First-principles data

Task: estimate the DD-PBE0 on HSE06 geometries result for the V_Zr defect in HfZrO₄ in Pc, no. 7 (polar orthorhombic phase, Hf and Zr in alternate (001) planes, charge -3, spin 1/2, about C1 symmetry, nucleus: Hf with 7 O at 2.01 to 2.31 Å, 4.17 Å from the atom with the most spin) (remark: this charge is never the stable one; the isotropic part lacks core polarization).
Answer: A_iso(¹⁷⁷Hf) 18.2 MHz and axial part (A∥ − A_iso)/2 of the ¹⁷⁷Hf hyperfine tensor 3.25 MHz

Q: What does LAK on r2SCAN geometries give for heavily doped Si (Fd-3m) with Bi substituting for 1.56% of the host atoms (7.7×10²⁰ cm⁻³) (periodic array of neutral dopants, at the undoped r2SCAN lattice, no spin-orbit coupling) (remark: the same calculation in HSE06 missed its lab check)?
A: The calculated Eg(doped) − Eg(undoped), taken between host-like band edges is -0.075 eV.

Task: estimate the rev-vdW-DF2 result for the band of the antisymmetric N-H stretch of NH2 bonded to Hf (one mode per cell) at the reacting site after the step N-HfCl3* + NH3 → N-HfCl2(NH2)* + HCl (earlier: HfCl4 binds at N-H and loses Cl as HCl) on β-Si₃N₄(0001) with 6.0 NH₂/nm² and 6.0 NH/nm² (1.5 nm² cell) (remark: not checked against measurements; the product may have lower forms).
Answer: IR intensity per cell from the dynamic dipole normal to the surface 0.1 km/mol

Q: What does r2SCAN+rVV10//rev-vdW-DF2 give for SiBr2Cl2 adsorbed on Si/Ti-terminated C54-TiSi2(131) (axes a < b < c) (remark: the same calculation in rev-vdW-DF2 missed its lab check on binding energies; some starts fell apart, so it may be short-lived)?
A: The ΔG of adsorption at 200 °C and a pressure of 10 Pa, harmonic adsorbate model is 0.42 eV, the ΔG of adsorption at 300 °C and a pressure of 10 Pa, harmonic adsorbate model is 0.68 eV and the ΔG of adsorption at 400 °C and a pressure of 10 Pa, harmonic adsorbate model is 0.93 eV.

Task: estimate the optB88-vdW//rev-vdW-DF2 result for SiH₂Cl₂ on Ni-terminated δ-Ni₂Si(100), axes b < a < c (remark: the same calculation in rev-vdW-DF2 missed its lab check on binding energies).
Answer: ΔG of adsorption at 200 °C and a pressure of 10 Pa, harmonic adsorbate model -0.49 eV, ΔG of adsorption at 300 °C and a pressure of 10 Pa, harmonic adsorbate model -0.24 eV and ΔG of adsorption at 400 °C and a pressure of 10 Pa, harmonic adsorbate model 0.01 eV

Task: estimate the rev-vdW-DF2 result for AlCl₂F adsorbed at the Al-terminated γ-TiAl(110) surface.
Answer: ΔZPE_ads 0.01 eV, total net Bader charge summed over the adsorbate atoms -1.31 e, work function shift on adsorption at 1 adsorbate per 1.37 nm² 0.42 eV and highest harmonic wavenumber of the adsorbate 471 cm^-1

Q: What does HSE06 on r2SCAN geometries give for an O atom (bonded to 3 In at 2.04 to 2.10 Å) in amorphous indium gallium zinc oxide with an atomic ratio of In:Ga:Zn = 4:1:1 (defect-free, quenched sample 3) (remark: such values missed their lab check; a learned potential made the glass)?
A: The oxygen-17 quadrupolar coupling C_Q is 5.24 MHz.

Task: estimate the r2SCAN+rVV10 result for atomic Au on single-layer graphene (isolated adatom).
Answer: shortest distance to an C atom at the most stable adsorption site 2.36 Å, Δz from the clean surface's topmost atom, at the most stable binding site 2.49 Å, Bader charge at the preferred adsorption site -0.07 e and size of the adatom's Hirshfeld spin moment at its lowest-energy binding site 0.78 Bohr magnetons

Q: What does rev-vdW-DF2 give for Mo(CH₂CCH₂)_ads on molybdenum (321)?
A: The total net Bader charge summed over the adsorbate atoms is -1.12 e, the work function shift on adsorption at 1 adsorbate per 1.11 nm² is -0.27 eV and the highest harmonic wavenumber of the adsorbate is 2920 cm^-1.

Task: estimate the r2SCAN+rVV10 result for Co on free-standing graphene with an N_4 divacancy (N substituting rim carbons) (remark: not checked against measurements; the atom falls into the opening, which then holds it; leaving the opening costs more).
Answer: through-plane migration barrier across the sheet from the landing site 0.00 eV

Task: estimate the r2SCAN+rVV10 result for wz-GaN:Zn,Hf with 16.7% Zn and 16.7% Hf as percentages of all cation sites ((0001) film at +2% biaxial strain, one quasi-random Ga32Zn8Hf8N48 cell).
Answer: average Born effective charge of N perpendicular to the c axis -2.75 e and mean Z*33 of N (3 ∥ c) -2.95 e

Task: estimate the r2SCAN + T-matrix and Boltzmann transport result for the Niᵢ defect in AlN (neutral, 1e20 defects/cm³) (remark: this method missed its lab check).
Answer: mean phonon relaxation rate due to defect scattering at 2 THz 0.92 ns⁻¹, mean phonon relaxation rate due to defect scattering at 3 THz 8.5 ns⁻¹, mean phonon relaxation rate due to defect scattering at 4 THz 100 ns⁻¹, mean phonon relaxation rate due to defect scattering at 6 THz 79 ns⁻¹, mean phonon relaxation rate due to defect scattering at 8 THz 93 ns⁻¹ and mean phonon relaxation rate due to defect scattering at 12 THz 99 ns⁻¹

Q: What does RPBE ΔSCF on r2SCAN+rVV10 geometries give for a Cl atom (bonded to 3 Co of the surface) of reacted MoO2Cl2 (split into ClMoO2 (on Co) and Cl (on Co)) on pristine Co(0001) (coverage 1.19 per nm²) (remark: not checked against measurements; other products may be lower)?
A: The ΔBE(Cl 2p3/2) vs. Cl bonded to Mo in MoO₂Cl₂(g) (adsorbate-free surface work function Φ added) is -3.01 eV.

Task: estimate the transition-state theory on HSE06-D3(BJ)//r2SCAN+rVV10 result for the reaction O-H* + hexyne → O-(hexyne·H)* (hexyne = 3-hexyne) on wurtzite-type CoO(0001) surface with a bridging OH coverage of 5.7 nm⁻² (model of the native oxide of Co) (1.40 nm² cell, gas at 10 Pa) (remark: r2SCAN+rVV10 missed its lab check on sticking probabilities; a lower path may exist).
Answer: lg(r_net / s⁻¹) per site, competing pathways excluded, T = 150 °C -20.8, lg(r_net / s⁻¹) per site, competing pathways excluded, T = 250 °C -17.1, lg(r_net / s⁻¹) per site, competing pathways excluded, T = 350 °C -14.6 and lg(r_net / s⁻¹) per site, competing pathways excluded, T = 450 °C -12.7

Q: What does LAK on r2SCAN geometries give for an O atom (neighbours Ga at 1.80 Å (which has 4 O), Ga at 1.84 Å (3 O), Zn at 1.97 Å (4 O); 3.05 Å from the defect) at an O vacancy (charge +1; the missing O was bonded to 1 In, 1 Ga and 1 Zn; nearest metals Ga at 1.9 Å, Zn at 2.5 Å, In at 2.6 Å, In at 3.1 Å and Ga at 3.4 Å) in amorphous indium gallium zinc oxide with an atomic ratio of In:Ga:Zn = 3:2:1 (remark: not checked against measurements; a learned potential made the glass; it may ionize in a larger cell; this form is never the stable one in HSE06)?
A: The isotropic hyperfine interaction constant of the ¹⁷O nucleus is -43.3 MHz, the smallest-magnitude ¹⁷O A-tensor principal component is -35.1 MHz, the principal value of A(¹⁷O) with the second-largest magnitude is -35.4 MHz and the oxygen-17 principal hyperfine parameter A of largest magnitude is -59.4 MHz.

Q: What does LAK on r2SCAN geometries give for an O atom (bonded to 2 Ga and 1 Zn; 3.01 Å from the defect) at interstitial H (charge +1; as a hydroxyl; nearest metals Ga at 2.4 Å, Ga at 2.6 Å, In at 2.8 Å, Zn at 3.1 Å and In at 3.3 Å) in amorphous indium gallium zinc oxide with an atomic ratio of In:Ga:Zn = 1:1:2 (remark: such values missed their lab check; a learned potential made the glass)?
A: The oxygen-17 quadrupolar coupling C_Q is 3.73 MHz.